r2SCAN+rVV10 run on the 180° domain wall on (010) in polar orthorhombic (Pca21) HfO2, with the tetragonal pattern reversed and the polar layers shifted by half a cell, at -1% biaxial strain across the polar axis finished: mean Hf bond length in the bulk-like region of a domain = 2.134 Å, mean Hf bond length at the domain wall = 2.135 Å, mean hafnium bond length at the transition state of the moving domain wall = 2.176 Å
r2SCAN+rVV10 run on 180° ferroelectric domain wall parallel to (010) in the polar orthorhombic (Pca2_1) phase of Hf0.5Zr0.5O2, with the tetragonal pattern reversed and the polar layers shifted by half a cell, cations ordered in planes that alternate along c, at -2% biaxial strain across the polar axis finished: mean Hf bond length in the bulk-like region of a domain = 2.126 Å, mean Zr bond length in the bulk-like region of a domain = 2.142 Å, mean Hf bond length at the domain wall = 2.126 Å, mean Zr bond length at the domain wall = 2.143 Å, mean hafnium bond length at the transition state of the moving domain wall = 2.204 Å, mean zirconium bond length at the transition state of the moving domain wall = 2.212 Å